DFT results

ordered Hf₀.₅Zr₀.₅N (Pmmn, orthorhombic) / r2SCAN / electronic density of states near the Fermi level (within about 0.2 eV): 0.255 states/eV per atom
CaCdZn (Ima2) / PBE+D3(BJ) / electronic density of states near the Fermi level (within about 0.2 eV): 0.570 states/eV per atom
MoS₂Se₂Ti (Pm, monoclinic) / LDA / electronic density of states near the Fermi level (within about 0.2 eV): 0.616 states/eV per atom
MoRu (P4/mmm, tetragonal) / PBEsol / electronic density of states near the Fermi level (within about 0.2 eV): 1.082 states/eV per atom / average v_F: 5.893 10⁵ m/s